Calculated properties

The (210) surface of CsCl-type RuSi (space group Pm-3m) was studied in PBE, where its work function equals 4.67 eV.
Within r²SCAN+rVV10, a (0001)-oriented CuSr surface (space group P6$_3$/mmc, no. 194) is found to have a work function of 2.84 eV.
Within PBE, a (101)-oriented C11b tungsten silicide surface is found to have a work function of 5.02 eV. In the lab, WSi2 (I4/mmm) shows a work function of 4.62 eV.
a (001)-oriented LaSnZr surface (space group P4/nmm, no. 129) was studied in PBE, where its work function equals 2.50 eV.
a (001)-oriented SiUZr surface (space group P4/nmm, no. 129) was studied in r2SCAN, where its work function equals 3.18 eV.
a (111)-oriented AuPtSr$_2$ surface (space group Fm$\bar{3}$m, no. 225) was studied in r2SCAN, where its work function equals 2.77 eV.
Within r2SCAN, the (001) surface of Pr2FeAl4Si2 (space group I4/mmm) is found to have a work function of 2.75 eV.
Within r2SCAN, a (110)-oriented IrNbPt surface (space group Imm2, no. 44) is found to have a work function of 4.85 eV.